Computed values

Compound & Symmetry & System & Method & WF [eV] \\
\hline
Cu2GeSe2S & Imm2, No. 44 & (100) surface plane & DFT (r2SCAN) & 5.35 \\
Pd2CuB & Cmcm, No. 63 & (111) surface plane & DFT (r2SCAN) & 4.60 \\